DFT results

At the GGA-PBE level, K<sub>4</sub>PbMnTe<sub>4</sub> (I-4, no. 82) shows a formation energy of -0.71 eV per atom.
At the r2SCAN+rVV10 level, RbK4Cl5 (Cmmm) shows a calculated band gap of 4.74 eV.
According to r²SCAN, KNa<sub>2</sub>AuH<sub>5</sub> (I4/mcm, no. 140) has a volume of 15.1 Å³ per atom.
According to GGA-PBE, RhTe<sub>6</sub>Br<sub>3</sub> (R-3, no. 148) has a volume of 34.4 Å³ per atom.
According to HSE, CaHf<sub>2</sub>O<sub>3</sub>F<sub>4</sub> (R-3m, no. 166) has a magnetic moment of 0.00 μB per atom.
At the r²SCAN level, Fe7As (C2/m) shows a formation energy of -0.04 eV per atom.
At the r²SCAN level, Li4Ga3H12(BH4) (P1) shows a magnetic moment of 0.00 μB per atom.
At the r²SCAN level, Ta<sub>3</sub>Cr<sub>3</sub>BeP<sub>2</sub> (P-62m, no. 189) shows a largest atomic moment of 0.67 μB, a magnetisation of 0.16 T, a size of the spin polarisation at Fermi level of 52 % and a lead of parallel spins over the best other order of 5 meV per magnetic atom.
At the r²SCAN level, CuNi<sub>2</sub>O<sub>2</sub>(BO<sub>3</sub>) (P2/m, no. 10) shows a magnetic moment of 0.21 μB per atom.
As measured, ZnSiP2 (I-42d) has a formation enthalpy of -0.321 eV/atom. According to r²SCAN, chalcopyrite ZnSiP<sub>2</sub> (I-42d, no. 122) has a formation energy of -0.40 eV per atom.
At the r2SCAN+U level, CoAlVO<sub>5</sub> (C2/c, no. 15) shows a largest atomic moment of 2.57 μB, a magnetisation of 0.00 T and a lead of parallel spins over the best other order of -4.7 meV per magnetic atom.
At the r²SCAN level, PtTiO4 (Imma) shows a calculated band gap of 1.59 eV.
At the PBEsol+DMFT at 600 K level, TiFe<sub>2</sub>Zn (Fm-3m, no. 225) (kelvin: 600) shows a magnetic ions' share of the states at the poorer edge of the gap by DMFT, taken as 0 if there is no gap or a wide band sets it of 0.0 %.
At the r2SCAN+D3 level, LaAl<sub>3</sub>C<sub>3</sub> (P6<sub>3</sub>/mmc, no. 194) shows a volume of 13.3 Å³ per atom.
At the r²SCAN level, TiRuBe (Pnma, no. 62) (spin polarisation off) shows a volume of 12.8 Å³ per atom.
At the GGA-PBE level, LaGeTaO<sub>6</sub> (P312, no. 149) shows a density of 6.64 g/cm³, an energy above competing phases of 21 meV/atom and a cohesive energy of 6.54 eV/atom.
At the r²SCAN level, Na<sub>3</sub>RhF<sub>6</sub> (C2/m, no. 12) shows a magnetic moment of 0.00 μB per atom.
According to r²SCAN, TiIBr2 (Cmcm) (bands: r2scan) has a width W of the frontier d bands of 1.02 eV, a strongest hopping in the frontier d bands of 0.147 eV, a dimensions in which the strong hoppings join the ions of 2 and a spread of the frontier d orbitals' levels of 0.12 eV.
At the HSEsol level, Cu<sub>2</sub>HgHfTe<sub>4</sub> (P-42m, no. 111) shows a calculated band gap of 1.52 eV.
At the r²SCAN level, KLi<sub>2</sub>GdN<sub>2</sub> (P-3m1, no. 164) shows a volume of 14.1 Å³ per atom.
At the r2SCAN+U+rVV10 level, RbVWBr<sub>6</sub> (P3m1, no. 156) shows a density of 4.43 g/cm³ and an energy above competing phases of 24 meV/atom.
According to r²SCAN, LiTaPt<sub>2</sub> (Cm, no. 8) has a bulk modulus of 96 GPa.
According to GGA-PBE, Hg<sub>3</sub>Ni<sub>2</sub>Te<sub>2</sub>Cl<sub>6</sub> (P-3m1, no. 164) has a formation energy of -0.54 eV per atom.
According to r²SCAN, Na<sub>2</sub>Mn<sub>3</sub>S<sub>4</sub> (I-42m, no. 121) (remark: the magnetic order is undecided) has a magnetic moment of 0.56 μB per atom.
At the r²SCAN level, Mg2VO4 (Imma) shows a formation energy of -2.84 eV per atom.
According to r2SCAN+rVV10, Tl<sub>5</sub>InS<sub>3</sub> (P3, no. 143) has a formation energy of -0.41 eV per atom.
According to r2SCAN+rVV10, RbPbCl<sub>3</sub> (Pnma, no. 62) has a formation energy of -1.80 eV per atom.
At the HSE level, Sr<sub>2</sub>NI (R-3m, no. 166) shows a calculated least direct gap of 2.89 eV.
When AgI (zincblende, F-43m) is measured, the electronic permittivity is 4.9. According to r²SCAN, AgI (Fm-3m, no. 225) has an electronic permittivity by r2SCAN of 6.61.
At the r²SCAN level, Ti<sub>2</sub>VMnOs<sub>4</sub> (I4/mmm, no. 139) shows a largest atomic moment of 3.43 μB, a magnetisation of 0.38 T, a size of the spin polarisation at Fermi level of 37 % and a lead of parallel spins over the best other order of 129 meV per magnetic atom.
At the r2SCAN+U level, Tl<sub>4</sub>Ti<sub>3</sub>F<sub>13</sub> (C2, no. 5) shows a formation energy of -2.98 eV per atom.
At the r2SCAN+U level, NiTcO<sub>3</sub> (Pnna, no. 52) shows a density of 6.27 g/cm³ and an energy above competing phases of 67 meV/atom.